Crystal, Case, Method, Remark, Result
*CH3CCHC(CH3)O → *CH3CCHCCH3 + *O on the Al/Sc-terminated Al3Sc(111) facet, -, rev-vdW-DF2, not checked against measurements, "reaction energy relative to isolated adsorbed species, without coadsorbate interactions -1.70 eV"
Ru(0001) (clean surface), "reaction HfCl4 → HfCl3* + Cl* at a full inhibitor layer of N,N-dimethylaniline (bound by PhNMe2 → C8H10N* + ½ H2; 1.9 per nm²), surface cell area 1.57 nm²", optB88-vdW//r2SCAN+rVV10, "not checked against measurements; the inhibitors move aside, over an unknown barrier", "reaction energy with the products still adsorbed, referenced to the separated reactants -0.08 eV"
hydroxylated bixbyite In2O3(111) with 3.4 bridging OH/nm², "reaction OH* + aniline → NHPh* + H2O (surface group's replacement), 1.78 nm² supercell", r2SCAN+rVV10, not checked against measurements; the product isn't quite the equation's, "energy of reaction between isolated reactants and isolated products 0.40 eV; reaction energy from separated reactants to adsorbed products, before desorption -0.88 eV; energy cost of desorbing the gaseous product from the surface 1.27 eV"
"cleavage of hydrogen from surface-bound CH3NCH, with CH2NCH and H both staying adsorbed, on CoSi2(111) terminated by silicon", -, rev-vdW-DF2, not checked against measurements, "reaction energy relative to isolated adsorbed species, without coadsorbate interactions 0.69 eV"
CH3C(CH2)CH2 + O → CH3C(CH)CH2 + OH reaction with all species adsorbed on Mo(321), -, rev-vdW-DF2, not checked against measurements, "reaction energy relative to isolated adsorbed species, without coadsorbate interactions 0.48 eV"
*AlFI2 → *AlFI + *I on the Al/Rh-terminated RhAl(110) facet, -, rev-vdW-DF2, this method puts whole depositions too far uphill; a bond is so stretched that an adsorbate may be little more than its pieces; a pose with a barely broken bond is lower, "reaction energy relative to isolated adsorbed species, without coadsorbate interactions -0.03 eV"
reaction Al(C2H5)(hfac)* → Al(hfac)* + C2H5* on Al-terminated θ-CuAl2(001), hfac: hexafluoroacetylacetonate, optB88-vdW//rev-vdW-DF2, this method puts whole depositions too far uphill, "reaction energy relative to isolated adsorbed species, without coadsorbate interactions 0.91 eV"
reaction Ni(tmeda)Cl2* + SiH3* → Ni(tmeda)Cl* + SiH3Cl* on Ni/Si-terminated NiSi(111), tmeda: tetramethylethylenediamine, optB88-vdW//rev-vdW-DF2, this method puts whole depositions too far uphill, "reaction energy relative to isolated adsorbed species, without coadsorbate interactions -0.64 eV"
"H-transfer step from adsorbed CCHCH2CHCCH2CH2CHO to the Ir(111) surface, CCHCH2CHCCH2CH2CHO* → CCHCH2CHCCH2CH2CO* + H*", -, RPBE//rev-vdW-DF2, not checked against measurements, "reaction energy relative to isolated adsorbed species, without coadsorbate interactions -0.88 eV"
amorphous Si3N4 with 4.3×10¹⁴ cm⁻² NH2 and 4.3×10¹⁴ cm⁻² NH, "reaction N-H* + AlH3(NMe3) → N-AlH2(NMe3)* + H2 (AlH3(NMe3) = trihydrido(trimethylamine)aluminium), surface cell area 1.16 nm²", rev-vdW-DF2//r2SCAN+rVV10, not checked against measurements; its edge-sharing tetrahedra may be unusually reactive; one patch of a glass that a learned potential made; the slab has a lower form, "reaction energy with the products still adsorbed, referenced to the separated reactants -1.08 eV; ΔE, separated reactants → separated products -0.96 eV; energy of the separated products relative to the separated reactants, with surface annealing -1.19 eV; reaction energy for desorption of the gaseous product 0.12 eV"
reaction N2* → 2 N* on Sc/Si-terminated ScSi(010) (axes c < a < b), -, RPBE//rev-vdW-DF2, not checked against measurements, "reaction energy relative to isolated adsorbed species, without coadsorbate interactions -0.65 eV"
"methylated a-SiO2 slab modeling SiOCH, bearing 2.8 Si-CH3 groups and 1.4 OH groups per nm²", "reaction [C4H9O3P]H* + RuO4 → [C4H9O3P]ORuO2(OH)* at a full inhibitor layer of butylphosphonic acid (bound by BuPO3H2 + OH* → PC4H10O3* + H2O; 0.7 per nm²), surface cell area 1.45 nm²", ωB97M-V//r2SCAN+rVV10, not checked against measurements; one patch of a glass that a learned potential made; the slab may have a lower form, "reaction energy with the products still adsorbed, referenced to the separated reactants -2.71 eV"